Computed values

Q: What does hybrid DFT (HSE06) give for the W_Hf–H_i complex in monoclinic HfO2 (spin-polarized, total moment 2 μB at charge state +1 and 1 μB at charge state 0, not the lowest-energy structure but a metastable one at charge state +1) (remark: a lower electronic state was found; one vibration describes it poorly; such values missed their lab check)?
A: The Huang Rhys factor (charge +1, from the geometry of charge 0) is 30, the effective phonon energy (charge +1, along the +1/0 configuration coordinate) is 100 meV, the Huang Rhys factor (charge 0, from the geometry of charge +1) is 27 and the effective phonon energy (charge 0, along the +1/0 configuration coordinate) is 87 meV.

Q: What does HISS give for the F_O–V_O complex in alpha-quartz SiO2 (space group P3_221, #154) (μ_tot(q = +1) = 0 μB, μ_tot(q = 0) = 1 μB) (remark: one vibration describes it poorly; such values missed their lab check)?
A: The Huang Rhys factor (charge +1, from the geometry of charge 0) is 43, the effective phonon energy (charge +1, along the +1/0 configuration coordinate) is 47 meV, the Huang Rhys factor (charge 0, from the geometry of charge +1) is 63, the effective phonon energy (charge 0, along the +1/0 configuration coordinate) is 36 meV and the emission width at 0 K (hole capture at charge 0) is 0.64 eV.